With r²SCAN+rVV10, we obtain for AgScZrSe4 (Imma, #74) an electron effective mass along [010] of 0.26 m_e, an electron effective mass along a of 0.36 m_e and an electron effective mass along the c axis of 0.43 m_e.